Calculated properties

| crystal | space group | system | theory | remark | full width at half maximum of the emission band at 300 K for electron capture at charge 0 [eV] |
|---|---|---|---|---|---|
| hexagonal diamond elemental silicon | #194 | lattice vacancy (VSi) | r2SCAN with HSE06 band edges | In silicon so small a cell misses the pairing of the vacancy's bonds, so +1 comes out stable, which it isn't, and in r2SCAN the levels were 0.4 eV off | 0.20 |